DFT results

Nb monomer at a close-packed step on Al(100) / r²SCAN+rVV10 (remark: this method missed its lab check on barriers; the adatom is metastable, as it's lower once it enters or rearranges the surface; it may sink or react before it hops; functionals disagree on its spin) / ledge diffusion barrier, hopping at the foot of the step 0.326 eV / energy barrier for an adatom at the upper step edge to hop down to the lower terrace 1.772 eV / exchange barrier for interlayer transport down the step, measured from the upper-edge site 0.087 eV